DFT results

1. BeHg3Te2S2 (space group Cmm2): PET-OMat-S (machine-learned potential) highest zone-centre vibration of the computed cell 537.2 cm⁻¹